| crystal | symmetry | method | shear modulus [GPa] | Young's modulus [GPa] |
|---|---|---|---|---|
| Mo1 Ru1 V2 | No. 225 | r2SCAN+rVV10 | 127 | 328 |
| Au3 Y1 Zn2 | No. 164 | GGA-PBEsol | 36 | 97 |
| CuPt-ordered InGaP2 | R3m | r2SCAN+rVV10 | 43 | 108 |
| Al1 Br3 Nd3 | No. 221 | r2SCAN+rVV10 | 30 | 76 |
| Li6MgTe4 | P63mc | r²SCAN | 5 | 14 |
| Co2 K1 S2 | No. 139 | r²SCAN | 30 | 77 |
| F5 K1 O1 Te1 | No. 1 | r2SCAN+rVV10 | 13 | 33 |
| Ge4 In1 Na1 Ni30 Zn20 | No. 12 | r²SCAN | 57 | 154 |
| Mg4 N4 O1 Sr3 | No. 166 | r²SCAN | 73 | 177 |
| C4 N1 Ti4 V1 | No. 87 | r²SCAN | 200 | 480 |
| Al1 Ga1 Ir2 | No. 225 | r²SCAN | 93 | 249 |
| Na2Ba4O5 | P-1 | r2SCAN+rVV10 | 28 | 74 |
| YCrF6 | R-3 | r²SCAN | 22 | 39 |
| Ca1 Mg4 Se5 | No. 87 | r2SCAN+rVV10 | 43 | 106 |
| As1 S2 Si1 Y1 Zr1 | No. 129 | r²SCAN | 69 | 170 |
| rock salt lanthanum phosphide | - | r²SCAN | 48 | 118 |
| Th3O4Te2 | I4/mmm | r2SCAN+rVV10 | 46 | 108 |
| CsNa2TlHfO4 | Ima2 | r2SCAN+rVV10 | 13 | 33 |
| Hg1 Zn3 | No. 194 | r2SCAN+rVV10 | 33 | 84 |
| Ca2Fe2O5 | R-3m | r2SCAN+U | 57 | 150 |
| Ti2Co3Si | P63/mmc | r²SCAN | 99 | 257 |
| Mo1 O3 Tl1 | No. 221 | r2SCAN+rVV10 | 112 | 286 |
| Al4Mo2O9 | P-3c1 | r2SCAN+U | 129 | 327 |
| TlCoRhO4 | Pmmn | r²SCAN | 30 | 81 |